Simulation summary

[r2SCAN+rVV10] bare W(110), reaction CH3S* + H2 → MeSH + H* at a full inhibitor layer of methanethiol (bound by MeSH → CH3S* + ½ H2; 8.1 per nm²), 1.48 nm² cell (remark: this method missed its lab check on layers' densities and losses; a higher saddle may lie on the way): barrier height measured from the adsorbed state = 1.32 eV, apparent activation energy relative to the separated reactants = 1.26 eV
[optB88-vdW//r2SCAN+rVV10] Ru(10-10) (clean surface), reaction RuO4 → RuO3* + O*, 0.92 nm² surface unit cell (remark: r2SCAN+rVV10 missed its lab check on barriers; a bond of the adsorbed molecule is much longer than in the gas; a higher saddle may lie on the way; its electronic state is in doubt; other bonds change too; r2SCAN+rVV10's magnetism here may be an artefact): barrier height measured from the adsorbed state = 0.54 eV
[rev-vdW-DF2//r2SCAN+rVV10] OH-terminated amorphous HfO2 (6.7 OH nm⁻²), reaction C2H5S2* + H* → ethanedithiol at a full inhibitor layer of 1,2-ethanedithiol (bound by ethanedithiol + OH* → C2H5S2* + H2O; 3.3 per nm²), 1.19 nm² surface unit cell (remark: r2SCAN+rVV10 missed its lab check on layers' densities and losses; one patch of a glass that a learned potential made): activation energy (E_act) = 0.75 eV, reaction energy ΔE, products in the adsorbed state = 0.56 eV, reaction energy ΔE, products fully separated = 1.61 eV, desorption energy of the gaseous by-product = 1.06 eV
[RPBE//r2SCAN+rVV10] Cu(110) (clean surface), reaction Ru(EtCp)2 → C14H17Ru* + H* (by C-H scission; Ru(EtCp)2 = bis(ethylcyclopentadienyl)ruthenium), 1.08 nm² surface unit cell (remark: r2SCAN+rVV10 missed its lab check on barriers; crowded by its periodic images): barrier height measured from the adsorbed state = 1.51 eV
[r2SCAN+rVV10] OH-terminated wz-CoO(0001), 5.7 bridge-bonded OH per nm², a model for cobalt's native oxide, reaction MoO2Br2 → MoO2Br* + Br* (with one of the surface's O pulled off it and onto the Mo in the product's settled form), 1.40 nm² surface unit cell (remark: this method missed its lab check on barriers; a lower path may exist; an unconfirmed saddle; includes a rearrangement of the surface): barrier height measured from the adsorbed state = 1.06 eV
[r2SCAN+rVV10] amorphous SiO2 with 4.1 F per nm², reaction MoOCl4 → MoOCl4* (with its Mo=O added across a bond of the surface's Si, which opens), 1.45 nm² cell (remark: this method missed its lab check on barriers; a higher saddle may lie on the way; one patch of a glass that a learned potential made; the slab has a lower form): barrier height measured from the adsorbed state = 1.31 eV, apparent activation energy relative to the separated reactants = 0.62 eV
[ωB97M-V//r2SCAN+rVV10] Si(100)-(2×1), with one H on each dimer atom, reaction Si-H* + Hf(OiPr)4 → Si-Hf(OiPr)3* + iPrOH (Hf(OiPr)4 = tetraisopropoxohafnium), 2.36 nm² cell (remark: r2SCAN+rVV10 missed its lab check on barriers): barrier height measured from the adsorbed state = 1.30 eV, apparent activation energy relative to the separated reactants = 0.39 eV
[r2SCAN+rVV10] disordered RuO2 layer on Ru(0001), with 3.8 OH per nm² (a model of ruthenium's native oxide), reaction Ru(EtCp)2 → C14H17Ru* + H* (by C-H scission; Ru(EtCp)2 = bis(ethylcyclopentadienyl)ruthenium), 1.57 nm² cell (remark: this method missed its lab check on barriers; an approximate top, which may be no true saddle; one patch of a glass that a learned potential made): barrier height measured from the adsorbed state = 0.87 eV, apparent activation energy relative to the separated reactants = -0.42 eV